Computed values

Crystal & Symmetry & System & Theory & Remark & Result \\
\hline
monoclinic aluminum indium sulfide AlIn₃S₆ & No. 8 & - & TASK & - & conduction-band effective mass 0.44 m0 \\
monoclinic Se5 Si1 Sr2 & No. 8 & same cell size and shape as Ba₂SiSe₅ & SevenNet-l3i5 (machine-learned potential) & without LO-TO splitting & highest-frequency Γ mode without LO–TO splitting 436 cm^-1 \\
tetragonal tin silicide SnSi₅ & No. 119 & - & WC & - & hole effective mass (harmonic mean over directions) 0.185 m0 \\
cubic Mn-Fe-Pt-Al compound MnFePtAl & No. 216 & - & r2SCAN+rVV10 & doubtful: the run may have ended in a false, metastable or unconverged electronic or spin state & mean atomic volume 13.4 Å³/atom \\